Relaxed structures from a DFT study of Zn substituting for Al at the Σ5 (310)[001] symmetric tilt grain boundary in θ-CuAl2

They can include metastable forms and reference structures, such as a clean host or a free molecule. Learned potentials proposed many of the starting structures, and made any amorphous part.

A bicrystal and its third vector (Al111Cu56Zn), relaxed in r2SCAN:
168
Lattice="9.5995 0 0 -2.3999 9.4891 0.0001 0.0001 0.0003 26.6943" pbc="T T T"
Cu 1.184 1.056 0.001
Cu 3.589 1.055 0.001
Cu 5.984 1.057 0.001
Cu 8.389 1.055 0.001
Al -0.013 3.391 0.001
Al 4.787 3.39 0.001
Al 2.386 5.218 0.001
Al 7.186 5.225 0.001
Al -0.011 6.385 0.001
Al 4.786 6.384 0.001
Al 2.384 8.303 0.001
Al 7.184 8.303 0.001
Al -0.014 8.801 1.519
Al 4.786 8.801 1.518
Al 2.388 2.548 1.648
Al 7.188 2.548 1.649
Cu -1.187 4.741 1.988
Cu 1.161 4.739 1.99
Cu 3.614 4.741 1.988
Cu 5.961 4.739 1.989
Al -0.014 0.724 2.249
Al 4.785 0.724 2.248
Al 2.385 6.943 2.268
Al 7.185 6.944 2.27
Al -0.016 3.112 3.517
Al 4.784 3.111 3.516
Al -0.013 6.295 3.624
Al 4.787 6.295 3.622
Cu -1.211 8.554 3.793
Cu 1.181 8.556 3.792
Cu 3.589 8.554 3.791
Cu 5.981 8.556 3.792
Al 2.385 1.297 4.083
Al 7.186 1.297 4.084
Al 2.386 4.499 4.219
Al 7.186 4.498 4.219
Al 2.383 6.933 5.387
Al 7.184 6.931 5.387
Al -0.015 0.59 5.471
Al 4.785 0.59 5.469
Cu 1.187 2.829 5.734
Cu 3.583 2.827 5.732
Cu 5.986 2.828 5.732
Cu 8.383 2.828 5.736
Al -0.016 5.074 6.007
Al 4.785 5.073 6.008
Al -0.015 8.289 6.058
Al 4.785 8.292 6.055
Al 2.386 1.19 7.295
Al 7.181 1.191 7.296
Al 2.385 4.408 7.35
Al 7.182 4.409 7.35
Cu -1.215 6.653 7.624
Cu 1.182 6.652 7.623
Cu 3.584 6.657 7.617
Cu 5.982 6.656 7.619
Al 2.38 8.894 7.882
Al 7.186 8.893 7.883
Al -0.014 2.549 7.966
Al 4.785 2.551 7.966
Al -0.019 4.983 9.145
Al 4.782 4.986 9.13
Al -0.015 8.186 9.273
Al 4.781 8.193 9.258
Cu 1.192 0.925 9.558
Cu 3.583 0.933 9.561
Cu 5.983 0.931 9.562
Cu 8.375 0.927 9.56
Al 2.386 3.186 9.736
Al 7.177 3.188 9.737
Al 2.38 6.368 9.841
Al 7.188 6.371 9.843
Al -0.016 2.529 11.053
Al 4.781 2.546 11.129
Al 2.384 8.757 11.1
Al 7.184 8.764 11.103
Cu 3.548 4.741 11.338
Cu 6.013 4.745 11.338
Cu 1.2 4.735 11.386
Cu 8.361 4.734 11.389
Al -0.026 6.924 11.7
Al 4.785 6.944 11.684
Al 2.395 0.696 11.835
Al 7.171 0.696 11.837
Al 4.783 1.132 13.349
Al -0.012 1.183 13.348
Al 2.534 3.142 13.349
Al 7.024 3.142 13.349
Al -0.019 4.051 13.348
Zn 4.781 4.533 13.348
Al 2.363 6.088 13.348
Al 7.199 6.095 13.348
Cu -1.219 8.434 13.348
Cu 1.182 8.405 13.348
Cu 3.582 8.411 13.348
Cu 5.984 8.438 13.348
Al 2.395 0.696 14.862
Al 7.171 0.695 14.859
Al -0.026 6.924 14.997
Al 4.785 6.944 15.013
Cu 1.2 4.735 15.311
Cu 8.361 4.734 15.308
Cu 3.548 4.741 15.359
Cu 6.013 4.745 15.359
Al -0.016 2.529 15.644
Al 4.781 2.546 15.568
Al 2.384 8.757 15.597
Al 7.184 8.764 15.594
Al 2.38 6.368 16.856
Al 7.188 6.371 16.854
Al 2.385 3.186 16.961
Al 7.177 3.188 16.959
Cu 1.192 0.925 17.139
Cu 3.583 0.933 17.136
Cu 5.982 0.931 17.135
Cu 8.375 0.927 17.137
Al -0.015 8.186 17.424
Al 4.78 8.193 17.439
Al -0.019 4.983 17.552
Al 4.782 4.986 17.567
Al -0.014 2.55 18.73
Al 4.785 2.551 18.731
Al 2.38 8.894 18.814
Al 7.186 8.893 18.813
Cu -1.215 6.654 19.073
Cu 1.182 6.652 19.073
Cu 3.584 6.657 19.08
Cu 5.982 6.657 19.078
Al 2.385 4.408 19.347
Al 7.182 4.409 19.346
Al 2.386 1.19 19.402
Al 7.181 1.191 19.401
Al -0.015 8.289 20.639
Al 4.785 8.292 20.641
Al -0.016 5.075 20.69
Al 4.785 5.073 20.689
Cu 1.187 2.829 20.962
Cu 3.583 2.827 20.964
Cu 5.986 2.829 20.964
Cu 8.383 2.828 20.961
Al -0.015 0.59 21.226
Al 4.785 0.59 21.228
Al 2.383 6.933 21.31
Al 7.184 6.932 21.309
Al 2.386 4.499 22.478
Al 7.186 4.499 22.478
Al 2.385 1.298 22.614
Al 7.186 1.297 22.612
Cu -1.211 8.554 22.904
Cu 1.181 8.557 22.904
Cu 3.589 8.555 22.905
Cu 5.981 8.557 22.904
Al -0.013 6.295 23.073
Al 4.787 6.295 23.075
Al -0.016 3.112 23.179
Al 4.784 3.111 23.181
Al -0.014 0.725 24.448
Al 4.785 0.724 24.448
Al 2.385 6.944 24.428
Al 7.185 6.944 24.427
Cu -1.186 4.742 24.709
Cu 1.161 4.739 24.707
Cu 3.614 4.742 24.709
Cu 5.961 4.74 24.708
Al 2.389 2.549 25.049
Al 7.189 2.549 25.048
Al -0.014 8.802 25.178
Al 4.786 8.801 25.178

A bicrystal and its third vector (Al55Cu28Zn), relaxed in r2SCAN:
84
Lattice="4.7997 0 0 2.3999 9.4891 0.0001 0 0.0002 26.6396" pbc="T T T"
Cu 1.194 1.048 0.002
Cu 3.597 1.048 0.002
Al 4.795 3.385 0.002
Al 2.395 5.219 0.002
Al 4.795 6.379 0.002
Al 2.396 8.295 0.002
Al 4.795 8.787 1.515
Al 2.395 2.544 1.647
Cu 3.622 4.737 1.988
Cu 5.969 4.737 1.988
Al 4.795 0.719 2.246
Al 2.396 6.942 2.266
Al 4.795 3.107 3.511
Al 4.795 6.296 3.618
Cu 3.599 8.554 3.789
Cu 5.992 8.554 3.789
Al 2.395 1.294 4.083
Al 2.396 4.506 4.214
Al 2.395 6.935 5.386
Al 4.795 0.598 5.461
Cu 1.198 2.837 5.727
Cu 3.593 2.837 5.727
Al 4.795 5.08 6.01
Al 4.795 8.299 6.051
Al 2.395 1.201 7.285
Al 2.396 4.422 7.344
Cu 3.597 6.668 7.62
Cu 5.994 6.668 7.62
Al 2.395 8.908 7.875
Al 4.795 2.572 7.956
Al 4.795 4.999 9.141
Al 4.795 8.213 9.261
Cu 1.199 0.952 9.542
Cu 3.592 0.952 9.542
Al 2.395 3.207 9.738
Al 2.396 6.388 9.846
Al 4.795 2.561 11.063
Al 2.395 8.789 11.081
Cu 1.22 4.764 11.364
Cu 3.571 4.763 11.364
Al 4.795 6.943 11.687
Al 2.395 0.724 11.815
Al 4.795 1.177 13.322
Al 2.395 3.156 13.322
Zn 4.796 4.091 13.322
Al 2.396 6.116 13.322
Cu 3.596 8.445 13.322
Cu 5.995 8.445 13.322
Al 2.395 0.724 14.828
Al 4.795 6.943 14.956
Cu 1.22 4.763 15.279
Cu 3.571 4.763 15.279
Al 4.795 2.56 15.58
Al 2.395 8.788 15.562
Al 2.395 6.388 16.798
Al 2.395 3.207 16.905
Cu 1.199 0.952 17.101
Cu 3.592 0.952 17.101
Al 4.795 8.212 17.382
Al 4.795 4.998 17.502
Al 4.795 2.571 18.687
Al 2.395 8.907 18.768
Cu 3.597 6.667 19.023
Cu 5.994 6.667 19.023
Al 2.395 4.421 19.299
Al 2.395 1.2 19.358
Al 4.795 5.079 20.633
Al 4.795 8.299 20.592
Cu 1.198 2.836 20.917
Cu 3.593 2.836 20.917
Al 4.795 0.597 21.182
Al 2.395 6.934 21.257
Al 2.395 4.505 22.43
Al 2.395 1.293 22.56
Cu 3.599 8.554 22.854
Cu 5.991 8.554 22.854
Al 4.795 6.296 23.025
Al 4.795 3.107 23.132
Al 4.795 0.718 24.397
Al 2.395 6.942 24.377
Cu 3.622 4.737 24.656
Cu 5.969 4.737 24.656
Al 2.396 2.544 24.996
Al 4.795 8.787 25.128
